Calculated properties

Ru (space group P63/mmc), ordered alloy with Cd on 1 of 16 Ru sites, neutral Ru15Cd cell of symmetry P-6m2, in tension along [0001], other stresses relaxed by DFT-PBEsol -> σ$_{true}$ at 15% tensile strain 32.9 GPa, σ$_{true}$ at 17.5% tensile strain 32.4 GPa, σ$_{true}$ at 20% tensile strain 30.7 GPa
monoclinic ZrO$_{2}$, (Hf$_{\mathrm{Zr}}$ + F$_{\mathrm{O}}$) complex, charge 0, spin 1/2, on the O site with 3 Zr at a mean 2.09 Å, about C1 symmetry, nucleus: F with 1 Hf at 2.12 Å and 2 Zr at 2.23 to 2.29 Å, part of the defect, 2.23 Å from the atom with the most spin by DFT-HSE06 (remark: in a test radical the isotropic part was over 25% off the all-electron value) -> smallest-magnitude ¹⁹F HFC tensor principal component -2.38 MHz, ¹⁹F principal hyperfine coupling constant (intermediate in magnitude) -4.61 MHz, largest-magnitude ¹⁹F HFC tensor principal component 66.3 MHz, core-polarization contribution to the isotropic ¹⁹F hyperfine constant -12.5 MHz
aqueous-phase Si-N cleavage by HF + H$_{3}$PO$_{4}$ in Si(NH$_{2}$)F$_{2}$-N(SiH$_{3}$)$_{2}$ (SiN cluster model), 3 additional explicit water molecules, 1 M preassociated etchant, associative pathway by PBE0-D3(BJ)/SMD//B3LYP-D4 (remark: this method missed its lab check; another of the molecules may react from a side branch more easily; rough, as its top isn't a saddle; ωB97M-V's Si-N barriers are far below those from measured etch rates) -> maximum Gibbs energy rise from the reactants or any minimum to a later transition state at 25 °C 27.7 kJ mol⁻¹, base-10 logarithm of the per-bond Eyring rate in s⁻¹ at 25 °C and a pre-associated etchant concentration of 1 mol L⁻¹ 7.9
HfO2 (space group Pca21), Ta on Hf's site next to Y on Hf's site, charge +1, spin 1/2, about C1 symmetry, nucleus: Hf with 7 O at 2.08 to 2.25 Å, 2.11 Å from the atom with the most spin by r²SCAN on HSE06 geometries (remark: the electron may be partly the host's own; the isotropic part lacks core polarization) -> ¹⁷⁷Hf isotropic hyperfine parameter a$_{iso}$ -18.2 MHz, dipolar ¹⁷⁷Hf hyperfine coupling constant T (A∥ = a$_{iso}$ + 2T) -0.56 MHz
TiAlN2 (space group I41/amd), P migration by the interstitial mechanism, at rest P takes a site of N and pushes that atom out by RPBE on rescaled r²SCAN geometries (remark: not checked against measurements; the small cell strains the interstitial, raising its energy; the small cell strains the saddle, raising its energy) -> activation energy for migration in the (001) plane neglecting zero-point energy 1.87 eV, diffusion barrier in the (001) plane with r2SCAN zero-point correction 1.85 eV
Ga_As point defect close to the Al$_{2}$O$_{3}$/GaAs(001) interface, As-terminated on the GaAs side, 3.4 Å into the GaAs from interface 2, the lower As-terminated (001) face of GaAs against Al2O3, at a site bonded to 4 Ga by TASK (remark: one site in one model; the same calculation in HSE06 missed its lab check) -> Fermi level position above the GaAs VBM where the stable charge state changes between -1 and -2 0.74 eV
W(110), with half a layer of O in threefold hollows (2×1), O atom (in O2Ru; bonded to Ru, and to 3 W of the surface) of reacted RuO4 (split into O2Ru (on W) and 2 × O (on W)), coverage 0.88 per nm² by RPBE ΔSCF on r²SCAN+rVV10 geometries (remark: its lab check passed, but had no case like this; other products may be lower) -> O 1s BE (vs. E$_{F}$, one-point calibration to experiment) 530.71 eV
Ga-Zn-O in the amorphous phase (Ga:Zn at. ratio 1:5), Zn atom (neighbours O at 1.90, 1.92, 1.96 and 2.38 Å; nearest metal Zn at 2.58 Å; 2.24 Å from the defect) at an O vacancy (charge +2; the missing O was bonded to 4 Zn; nearest metals Zn at 1.6 Å, Zn at 1.9 Å, Zn at 2.2 Å, Zn at 2.5 Å and Zn at 3.1 Å) by DFT-r2SCAN (remark: not checked against measurements; a learned potential made the glass; includes a lasting rearrangement of the glass; without the cell's charged background, about 0.2 eV higher per unit of positive charge; with the core hole its sign may differ) -> initial-state ΔBE(Zn 1s) vs. the Zn mean in the defect-free film 0.78 eV, initial-state contribution to the Zn 1s binding energy shift, referenced to the same atom with no defect present 0.75 eV